Crystal; Space group; System; Functional; Remark; Result
Sc2Pd2Sn; P4/mbm; (100) surface, 3.7 Å film; MS1; doubtful: it includes the strain energy of another functional's geometry; γ_surf 1.45 J/m2
CuZnBi; F-43m; (110) surface, 4.4 Å film; HSE06; -; work function 3.24 eV
TaTe3; P21/m; -; rVV10; -; calculated E_gap (HOMO-LUMO) 0.000 eV
MgPt2Al; No. 139; point defect V(Pt)[0], 32-atom cell, chemical potentials of the pure elements; PET-MAD-S 1.6 (machine-learned potential); -; formation energy 1.93 eV
delta-Al3Ni2; No. 164; point defect Ge(Ni), sublattice concentration 1/12; HSE06; -; electronic DOS in a window of about ±0.4 eV centered on the Fermi energy 0.170 states/eV per atom
Rh4SiP; No. 166; point defect As(P), sublattice concentration 1/4; HSE06; -; electronic DOS in a window of about ±0.4 eV centered on the Fermi energy 0.362 states/eV per atom
BaAl2Te4; No. 125; (101)-oriented surface, 7.8 Å thick layer; r2SCAN; -; E_vac − E_CBM 3.22 eV
MgLu3Rh3ZnCu; No. 6; -; PET-OMAD-S (machine-learned potential); -; volume per atom 17.7 Å³ per atom